Computed values

[rev-vdW-DF2] SiH2Cl2 adsorbed on Si/Ti-terminated Ti5Si3(0001) (remark: the program warned about an electronic state; some starts fell apart, so it may be short-lived): zero-point energy change on adsorption = -0.01 eV, net Bader charge on the adsorbate = -1.07 e, work function change on adsorption (one adsorbate per 1.44 nm²) = 0.46 eV, highest harmonic wavenumber of the adsorbate = 1407 cm-1
[ωB97M-V//ωB97X-D3(BJ)] gaseous RuHF3, name: trifluorohydridoruthenium (remark: a ground state's spin is unsure): electronic energy of the triplet relative to the singlet = 0.11 eV